When CaIr₂SiGe in I4mm is calculated with LAK, the V/N is 17.6 Å^3/atom.
When Y2SiS in R-3m is calculated with HSEsol, the V/N is 22.6 Å^3/atom.